Calculated properties

SnP2S6 (No. 146) by r2SCAN+rVV10 -> field gradient Vzz (Sn) -1.59 ×10²¹ V/m², field gradient's asymmetry (Sn) 0.00